compound, symmetry, method, remark, highest zone-center phonon [cm⁻¹]
cubic Pd3InC (palladium indium carbide), Pm-3m, SevenNet-l3i5 (machine-learned potential), without LO-TO splitting, 129